Q: What does r²SCAN give for Mg2In5 (space group I4/mmm)?
A: The volume per atom is 25.3 Å³/atom.